DFT results

crystal & symmetry & system & method & remark & result \\
\hline
amorphous Si$_3$N$_4$ with 4.3 NH$_2$ and 4.3 NH per 100 Å² of surface & - & bis(cyclopentadienyl)dimethylhafnium adsorbed, surface cell area 1.16 nm², p = 10 Pa & transition-state theory on HSE06-D3(BJ)//r²SCAN+rVV10 & not checked against measurements; one patch of a glass that a learned potential made; the slab has a lower form & log10 of the equilibrium fractional coverage of the molecular (non-dissociated) precursor state at 250 °C, ignoring its reactions -5.2 \\
single Cu adatom at a close-packed step on Cu(100) with Ti in every other edge site & - & - & transition-state theory on PBEsol & the same calculation in r2SCAN+rVV10 missed its lab check on barriers; the added element's arrangement is assumed; the prefactor is assumed, and may be tenfold off & frequency per pathway of exchange descent at the step edge at 25 °C 1.8e+07 s⁻¹; frequency per pathway of exchange descent at the step edge at 100 °C 2.1e+08 s⁻¹; frequency per pathway of exchange descent at the step edge at 250 °C 3.5e+09 s⁻¹; frequency per pathway of exchange descent at the step edge at 400 °C 1.6e+10 s⁻¹ \\
step in which surface-bound Al(N(CH$_3$)$_2$)2 and TiBr$_4$ react to leave Al(N(CH$_3$)$_2$)2Br and TiBr$_3$ bound to the aluminum-terminated (110) face of gamma-TiAl & - & - & RPBE//rev-vdW-DF2 & may include the slab's own magnetism; the program warned about an electronic state; close to its periodic image, so may depend on the cell's size; a lower minimum lies just before the saddle & E$_a$ relative to separately adsorbed reactants 0.47 eV \\
Gd,Ti-codoped polar orthorhombic (Pca2_1) ZrO$_2$ with Gd on 12.5% and Ti on 6.25% of the cation sites and compensating vacancies on 3.12% of the O sites & - & no applied stress, one SQS realization with cell contents Zr$_{26}$Gd$_4$Ti$_2$O$_{62}$ & DFT-LDA & not checked against measurements; the polar phase is strongly distorted & a 5.178 angstrom; unit-cell dimension along the b axis 5.069 angstrom; lattice parameter c 5.068 angstrom \\
two-atom system of uncharged V and Rh in free space & - & for the lowest-energy unrestricted determinant found & scalar-relativistic r²SCAN & - & number of spin-up minus spin-down electrons with the atoms 1.2 Å apart 2; number of spin-up minus spin-down electrons with the atoms 1.3 Å apart 2; number of spin-up minus spin-down electrons with the atoms 1.4 Å apart 2; number of spin-up minus spin-down electrons with the atoms 1.5 Å apart 2; number of spin-up minus spin-down electrons with the atoms 1.6 Å apart 2 \\
Ru(0001) with 1.0 Br/nm² on the terrace & - & etch step *RuBr + *Br → RuBr2(g) (the Ru is an adatom, and takes Br from the terrace), surface area of 1.01 nm² per cell & transition-state theory on rev-vdW-DF2//r²SCAN+rVV10 & not checked against measurements; a higher saddle may lie on the way; its electronic state is in doubt; the products lie above the transition state & decimal logarithm of the rate constant for surmounting the barrier (s⁻¹) at T = 25 °C 9.0; decimal logarithm of the rate constant for surmounting the barrier (s⁻¹) at T = 250 °C 10.3; decimal logarithm of the rate constant for surmounting the barrier (s⁻¹) at T = 600 °C 11.0 \\
MgIn$_3$ & Pm$\bar{3}$m, no. 221 & orientation-averaged, single crystal, diffuse surface scattering (p = 0) & r²SCAN + a Boltzmann size-effect model & not checked against measurements; its bulk resistivity comes from a calculation that missed its lab check & square-wire resistivity at 295 K and 5 nm linewidth 27.0 micro-ohm cm; square-wire resistivity at 295 K and 10 nm linewidth 17.4 micro-ohm cm; square-wire resistivity at 295 K and 20 nm linewidth 12.6 micro-ohm cm; square-wire resistivity at 295 K and 50 nm linewidth 9.71 micro-ohm cm \\
H-passivated Si$_{0.5}$Ge$_{0.5}$(001)-2×1, except at the reaction site, pseudomorphic to Si with −2.0% in-plane strain & - & reaction Ge2H6(g) → GeH3* + GeH3* (dissociative adsorption) at the two atoms of one dimer (bare Ge and bare Ge), A = 2.36 nm² per surface cell & transition-state theory on HSE06-D3(BJ)//r²SCAN+rVV10 with a ωB97M-V cluster correction & r2SCAN+rVV10 missed its lab check on barriers; one random arrangement of the alloy & log10 of the surface reaction rate constant in s⁻¹, starting from the adsorbed state, at 800 °C 6.8; log10 of the surface reaction rate constant in s⁻¹, starting from the adsorbed state, at 1000 °C 7.7 \\
monoclinic tantalum trisulfide & - & relaxed using the r2SCAN functional, b the shortest axis and c the longest & PBEsol + Boltzmann transport with a constant relaxation time & the same calculation in r2SCAN missed its lab check on Hall coefficients for a constant mean free path; without dispersion, so weakly bound layers or chains may lie too far apart; a component's sign depends on the scattering that is assumed; so anisotropic that a polycrystal's value can lie far from the mean; numerically unsure, as it hardly conducts in one direction & direction-averaged initial slope dρ_H/dB of the ordinary Hall resistivity at 295 K (negative if electron-like) -23.4 ×10⁻¹⁰ m³/C \\
aqueous conversion of [Cd(OH)2(H2O)3] (distorted square pyramidal, singlet) to [Cd(OH)2(H2O)] (T-shaped, singlet) & - & balanced with H2O(l) & LC-ωPBE-D3(BJ)/SMD//B3LYP-D4 with no outer waters & not checked against measurements & standard ΔG at 25 °C -6.8 kJ mol⁻¹ \\
CH$_3$CHCH$_3$(ads) on TiN(100) with N/Ti termination & - & - & r²SCAN+rVV10//rev-vdW-DF2 & the same calculation in rev-vdW-DF2 missed its lab check & formation energy w.r.t. CH$_4$(g) + H$_2$(g) 1.80 eV \\
a-In–Ga–Zn–O with cation ratio In:Ga:Zn = 3:1:1 & - & In atom (bonded to 6 O; 3.52 Å from the defect) at interstitial H (charge -1; as a hydroxyl; nearest metals In at 2.5 Å, Zn at 2.7 Å, In at 2.7 Å, In at 2.8 Å and Zn at 3.1 Å) & LAK on r²SCAN geometries & such values missed their lab check, which had only other elements; a learned potential made the glass; it may ionize in a larger cell; metals trap two of the electrons, and in HSE06 such forms are almost never as stable as charge +1 & indium-115 quadrupolar coupling C_Q 167 MHz \\